According to r2SCAN-L, IrMg2Zn2 (110) (C2/c) (8.5 Å film) (remark: doubtful: it includes the strain energy of another functional's geometry) has a surface energy of 1.0 J/m2.